Simulation summary

[r²SCAN molecular dynamics] Si3N4(10-10) (β), bare then modified, 2 N ⟶ 3 O at 3.0 nm⁻², recoil ejection of SiO3 from the surface, single trajectory, E_recoil = 27.13 eV, SiO3 with its bridging ligands kicked collectively along the outward normal, 1 Si–N + 3 O–Si bonds to the surface, Si depth 1.04 Å below the top atom, cell area 1.32 nm², 0 K: sum of the sphere-projected local magnetic moments on the SiO3 at 6.58 fs = 0.00 μ_B, sum of the sphere-projected local magnetic moments on the SiO3 at 13.52 fs = 0.00 μ_B, sum of the sphere-projected local magnetic moments on the SiO3 at 22.25 fs = 0.00 μ_B, sum of the sphere-projected local magnetic moments on the SiO3 at 31.61 fs = 0.00 μ_B, sum of the sphere-projected local magnetic moments on the SiO3 at 42.15 fs = 0.64 μ_B, sum of the sphere-projected local magnetic moments on the SiO3 at 52.75 fs = 0.84 μ_B